First-principles data

Compound & Space group & System & Theory & Remark & Result \\
\hline
rhombohedral bismuth selenide & No. 166 & Cu-on-Bi substitution (Cu_Bi) & HSE06 + a hydrogenic model with r2SCAN's band mass & spin-orbit coupling matters here, and is left out; less sure for a partly filled d or f shell; this method missed its lab check & (−2/−1) thermodynamic transition level above the valence band edge 0.00 eV; (−2/−1) thermodynamic transition level below the conduction band edge 0.84 eV \\
OH on As's site in free-standing monolayer arsenene (buckled honeycomb) & - & - & r2SCAN+rVV10 + spin-orbit coupling & such values missed their lab check & (0/+1) thermodynamic transition level above the valence band edge -0.49 eV; (0/+1) thermodynamic transition level below the conduction band edge 2.29 eV; (+1/0) transition level referenced to vacuum -6.04 eV; (−1/0) thermodynamic transition level above the valence band edge 1.51 eV; (−1/0) thermodynamic transition level below the conduction band edge 0.29 eV; (0/-1) transition level referenced to vacuum -4.04 eV \\
zinc-blende GaSb & F-43m & Si on Sb's site next to a vacancy of Sb, in its lowest form at each charge & DD-r2SCAN & one charge would lose its carrier to a band; not checked against measurements & (0/+2) thermodynamic transition level above the valence band edge -0.04 eV; pressure coefficient of the (+2/0) charge transition level with respect to the valence band edge -131 meV/GPa; rate of change with pressure of EC − ET for the (+2/0) level 276 meV/GPa \\
zircon-type hafnium silicate & - & Pt interstitial defect (Pt_i) & DFT-HSE06 & a lower state may be missing; spin-orbit coupling matters here, and is left out; less sure for a partly filled d or f shell; a charge may not be stable; the host's gap may be too narrow; this method missed its lab check & (0/+1) thermodynamic transition level above the valence band edge 3.04 eV; (0/+1) thermodynamic transition level below the conduction band edge 4.20 eV \\
quartz-type germanium dioxide & - & Y-on-Ge substitution (Y_Ge), net spin 2 μB at charge +1 and 1 μB at charge 0 & DFT-HSE06 & it has rearranged away from the named sites; the same atoms are lower as another defect; the spin is unsure & (0/+1) thermodynamic transition level above the valence band edge 1.14 eV; (0/+1) thermodynamic transition level below the conduction band edge 4.44 eV \\
IGZO (InGaZnO4) & No. 10 & W–vacancy complex (W_In–v_Zn), with its cations ordered, on the In site with 6 O neighbours at a mean 2.19 Å, net spin 1 μB at charge +2 and 0 μB at charge +1 & HISS & this method missed its lab check & (+1/+2) thermodynamic transition level above the valence band edge 0.97 eV; (+1/+2) thermodynamic transition level below the conduction band edge 3.07 eV \\
baddeleyite-type hafnium oxide & - & F–Ti complex (F_O–Ti_Hf), on the O site with 3 Hf neighbours at a mean 2.08 Å, net spin 0 μB at charge +1 and 1 μB at charge 0, in a metastable form at charge 0 & DFT-HSE06 & - & (0/+1) thermodynamic transition level above the valence band edge 3.35 eV; (0/+1) thermodynamic transition level below the conduction band edge 2.37 eV \\
4H-silicon carbide & - & Cl-on-C substitution paired with a vanadium-on-Si substitution, in its lowest form at each charge & DD-r2SCAN & the spin is unsure; not checked against measurements & (+1/+2) thermodynamic transition level above the valence band edge 2.29 eV; pressure coefficient of the (+2/+1) charge transition level with respect to the valence band edge 9 meV/GPa; rate of change with pressure of EC − ET for the (+2/+1) level -6 meV/GPa \\
ordered Mg0.5Zn0.5Se & No. 115 & Re-on-Mg substitution (Re_Mg), an ordered alloy & DFT-HSE06 & spin-orbit coupling matters here, and is left out; less sure for a partly filled d or f shell; the host's gap may be too narrow & (+1/+2) thermodynamic transition level above the valence band edge 0.87 eV; (+1/+2) thermodynamic transition level below the conduction band edge 2.07 eV; (0/+1) thermodynamic transition level above the valence band edge 1.69 eV; (0/+1) thermodynamic transition level below the conduction band edge 1.25 eV \\
anatase titanium dioxide & No. 141 & Co-on-Ti substitution (Co_Ti), net spin 4 μB at charge -1 and 3 μB at charge -2 & DFT-HSE06 & - & (−2/−1) thermodynamic transition level above the valence band edge 2.32 eV; (−2/−1) thermodynamic transition level below the conduction band edge 1.36 eV \\
YAG (Y3Al5O12) & Ia-3d & Re on Al's site, on the 16a site with 6 O neighbours at a mean 1.92 Å & DD-RSH-CAM & spin-orbit coupling matters here, and is left out; less sure for a partly filled d or f shell; the carriers may be the host's own; a charge may not be stable; the host's gap may be too wide & (+3/+4) thermodynamic transition level above the valence band edge 1.15 eV; (+3/+4) thermodynamic transition level below the conduction band edge 6.93 eV \\
α-gallium nitride & - & Li–Mg complex (Li_Ga–Mg_Ga), net spin 1 μB at charge -2 and 0 μB at charge -3 & DFT-r2SCAN & the pair isn't bound at some charges; this method missed its lab check & (−3/−2) thermodynamic transition level above the valence band edge 1.45 eV; (−3/−2) thermodynamic transition level below the conduction band edge 0.91 eV \\
Ir atom dissolved interstitially in amorphous AlN & - & mean over cells' lowest sites & DFT-r2SCAN & not checked against measurements; a learned potential made the glass & (0/+1) thermodynamic transition level above the valence band edge 0.81 eV; (−1/0) thermodynamic transition level above the valence band edge 1.43 eV \\
alpha-alumina & - & Cu interstitial defect (Cu_i), net spin 1 μB at charge 0 and 0 μB at charge -1, in a metastable form at charge 0 & DFT-r2SCAN & one charge is never the lowest (negative U); this method missed its lab check & (−1/0) thermodynamic transition level above the valence band edge 5.80 eV; (−1/0) thermodynamic transition level below the conduction band edge 1.35 eV \\
zinc-blende ZnSe & F-43m & Ge on Zn's site, net spin 0 μB at charge +2 and 1 μB at charge +1 & DFT-r2SCAN & this method missed its lab check & (+1/+2) thermodynamic transition level above the valence band edge 0.66 eV; (+1/+2) thermodynamic transition level below the conduction band edge 1.21 eV \\
single F atom adsorbed on a free-standing 2H-WS2 monolayer at +2% biaxial strain & - & - & r2SCAN+rVV10 & such values missed their lab check & (0/+1) thermodynamic transition level above the valence band edge 0.30 eV; (0/+1) thermodynamic transition level below the conduction band edge 1.17 eV; (+1/0) transition level referenced to vacuum -5.51 eV; (−1/0) thermodynamic transition level above the valence band edge 0.90 eV; (−1/0) thermodynamic transition level below the conduction band edge 0.57 eV; (0/-1) transition level referenced to vacuum -4.91 eV \\